Calculated properties

At the DFT-r2SCAN level, indium aluminum nitride (In5AlN6) [P3m1] (remark: without LO-TO splitting) shows a highest optical phonon frequency at Γ of 759 1/cm.

According to RS-DDH, Na2MgZnB2N4 [C222] has a calculated band gap of 3.98 eV.

According to SevenNet-0 (machine-learned potential), scandium oxide (Sc3O) [P63/mcm] has a heat of formation of -1.54 eV/atom.

At the HSEsol level, antifluorite distrontium silicide ((001)-plane biaxial strain: +0.8%) shows a calculated min. direct gap of 0.719 eV.

At the DFT-PBEsol level, potassium selenate (K2SeO4) [I4/mmm] (lattice parameters set to K2TeO4 values) shows a calculated band gap of 0.00 eV.

According to DFT (LDA), AgBa2ReO6 [Fm-3m] has a CBM effective mass of 3.26 m₀.

At the DFT-PBEsol level, ordered Hf0.5Zr0.5Cu [P4mm] shows a heat of formation of -0.15 eV/atom.

According to DFT-PBEsol, strontium silver tin germanide (SrAg2SnGe) [Imm2] has a density of states within about 0.2 eV of the Fermi energy of 0.274 states/eV per atom, a G_VRH of 32.35 GPa, an isotropic Young's modulus in the Voigt–Reuss–Hill (VRH) scheme of 83.38 GPa, a ν_VRH of 0.289, a polycrystalline longitudinal elastic wave velocity v_l of 3.867 km/s and a transverse sound velocity v_t of the polycrystalline aggregate of 2.108 km/s.

According to DFT-PBEsol, ordered Zn0.5Hg0.5O [C2/c] ((001)-plane biaxial strain: -4.5%) has an E_strained − E_unstrained of 18.97 meV per atom and a mean in-plane normal stress in the tension-positive convention of -5.087 GPa.

At the DFT (LDA) level, intermetallic CoPd5 [P-62m] shows a magnetization M of 0.64 μB/atom.

According to DFT-r2SCAN, SrPb5Si2Cl4 [C2/m] has a density of 5.860 g/cm³, an avg. NN distance r_NN of 2.852 Å, a cell parameter a of 7.672 Å, a cell length b of 13.78 Å, a c lattice constant of 7.670 Å and a conventional-cell β of 112.5 °.

At the PET-OMat-S (machine-learned potential) level, Al4NAs2P [R3m] shows a min. optical phonon freq. at Γ (imag. as negative) of 59.80 1/cm.

According to DFT-PBEsol, Rh2O3(II)-type gallium oxide (+1% axial strain in the [001] direction) has an E_strained − E_unstrained of 0.803 meV per atom and a uniaxial stress (+ tensile, − compressive) of 2.701 GPa.

According to DFT-r2SCAN, BN [F-43m] has a Tr(κ_L)/3 at room temperature of 847.3 W m-1 K-1 and an average lattice thermal conductivity of the isotopically pure crystal at room temperature of 1892 W m-1 K-1. In the lab, BN (F-43m) shows a thermal conductivity of 748 W/(m K) (cubic, 300 K).

According to DFT-HSE06, ordered Bi2Se0.5Te2.5 [R-3m] has a calculated min. direct gap of 0.713 eV.

According to TM, YLuTi2N2O4 [C2] has a CBM effective mass of 0.78 m₀.

At the DFT-HSE06 level, Mg3ZnSe3Te [Pm] shows a calculated min. direct gap of 2.833 eV.

At the PET-OMat-S (machine-learned potential) level, titanium tantalum vanadium nitride (TiTa2V3N6) [P3m1] shows a heat of formation of -1.23 eV/atom.

At the HSE06+D3(BJ) level, Ta2Sn2S7Se [P3m1] (+1.5% uniaxial strain along [11-20]) shows a calculated band gap of 0.00 eV.

According to vdW-DF-C09, CuAuCdGeS3Te [P1] has a calculated band gap of 0.36 eV.

According to r2SCAN+D4, KCl2 [I4/mmm] has an ε_s of 8.7.

According to DFT-r2SCAN, intermetallic HfWCu4 [F-43m] has a density of 12.47 g/cm³, an avg. NN distance r_NN of 2.576 Å, a cell parameter a of 6.898 Å and an average Cu-site bond length (6 nearest neighbors) of 2.439 Å.

At the SevenNet-0 (machine-learned potential) level, SrMgO2 [P3121] shows a G_VRH of 36.85 GPa, an isotropic Young's modulus in the Voigt–Reuss–Hill (VRH) scheme of 96.23 GPa, an elastic constant C11 of 138.0 GPa, an elastic constant C12 of 68.11 GPa, an elastic constant C13 of 51.79 GPa and an elastic constant C33 of 126.7 GPa.

At the HISS level, rhombohedral sulfur (at a pressure of 0.5 GPa) shows a calculated band gap of 3.79 eV. Experimentally, S (orthorhombic, Fddd) at ambient pressure has a band gap of 2.6 eV.